CdAs<sub>2</sub> [I4<sub>1</sub>22] by r²SCAN+rVV10 -> Pugh ratio (K/G) 2.18, v<sub>l</sub> 3.63 km s⁻¹, transverse elastic wave velocity v<sub>t</sub> 1.94 km s⁻¹, average sound velocity 2.17 km s⁻¹, Debye temperature 221 K, minimum phonon thermal conductivity 0.49 W/m-K
Nb<sub>3</sub>CSb [Cmcm] by r2SCAN -> mean imaginary dielectric constant ε₂ due to interband transitions at wavelengths of 800 to 2500 nm 43
Al<sub>9</sub>Zn<sub>2</sub>Sr<sub>3</sub> [Immm] by r2SCAN -> number of 3d electrons per zinc atom in filled states 9.9, centre of gravity of the occupied Zn 3d states with respect to the Fermi energy -7.69 eV, number of 3p electrons per aluminum atom in filled states 2.5, centre of gravity of the occupied Al 3p states with respect to the Fermi energy -2.82 eV
BiPb<sub>2</sub>Eu [P4/mmm] by r²SCAN+rVV10 -> width of the energy range where the principal components of Re ε differ in sign 0.00 eV, mean imaginary dielectric constant ε₂ due to interband transitions at wavelengths of 800 to 2500 nm 59
GaZnEr [P6<sub>3</sub>mc] by r2SCAN -> plasma frequency 2.62 eV, root-mean-square Fermi velocity 6.63 ×10⁵ m/s, product of electrical resistivity ρ and carrier mean free path λ 48.9 ×10⁻¹⁶ Ω m², ω<sub>p</sub>,min 1.61 eV, largest principal plasma frequency 3.00 eV, resistivity–mean free path product along the best axis 38.3 ×10⁻¹⁶ Ω m²
Al<sub>2</sub>InPdSc<sub>4</sub> [R-3m] by r2SCAN -> avg. Bader charge (Sc) 1.42 e, avg. Bader charge (Pd) -1.92 e, avg. Bader charge (In) -1.35 e, avg. Bader charge (Al) -1.21 e
half-Heusler CoVGe by r2SCAN -> computed band-gap energy 0.9 eV
K<sub>2</sub>TiO<sub>2</sub>Se [C2/c] by r2SCAN -> atomic volume 21 Å^3/atom
CdSeO4 [Pmn21] by r2SCAN -> band-gap shift per unit pressure 26.4 meV/GPa, computed band-gap deformation potential dE_g/d ln V -1.43 eV, computed dE_g^dir/d ln V -2.61 eV, bulk modulus −V(∂P/∂V) 54.4 GPa
La<sub>4</sub>O<sub>3</sub>N [Cmmm] by r2SCAN -> small-sphere absorption in water over the 400–700 nm range 52 μm²/μm³, small-sphere absorption in water over the 700–1350 nm range 3.8 μm²/μm³
PdAu2Zn7 [P3m1] by r2SCAN -> formation enthalpy -0.2 eV atom⁻¹
Ni<sub>2</sub>Y<sub>2</sub>B<sub>2</sub>CN [P4mm] by r2SCAN -> shear modulus of elasticity 101 GPa, elastic modulus (E) 255 GPa, Poisson's ratio 0.26, ρ<sub>calc</sub> 6.09 g/cm^3, bulk modulus −V(∂P/∂V) 178 GPa, universal anisotropic index 0.15
La2Rh4GeAs3 [P-4m2] by r2SCAN -> atomic volume 19 Å^3/atom
TaAgRb<sub>2</sub>Te<sub>4</sub> [Fddd] by r²SCAN+rVV10 -> mean Bader basin volume V<sub>Bader</sub> of Rb 30.5 Å³, mean Bader basin volume V<sub>Bader</sub> of Ag 24.1 Å³, mean Bader basin volume V<sub>Bader</sub> of Ta 18.4 Å³, mean Bader basin volume V<sub>Bader</sub> of Te 49.1 Å³
BiNi<sub>6</sub>Sc<sub>12</sub> [Im-3] by r2SCAN -> Sc 3d contribution to N(E<sub>F</sub>) in states per eV per Sc atom 1.15, Ni 3d contribution to N(E<sub>F</sub>) in states per eV per Ni atom 0.47, Bi 6s contribution to N(E<sub>F</sub>) in states per eV per Bi atom 0.014, Bi 6p contribution to N(E<sub>F</sub>) in states per eV per Bi atom 0.19
RbKMg2Sb2 [P4mm] by r²SCAN+rVV10 -> energy spacing of the two uppermost valence bands 0.00 eV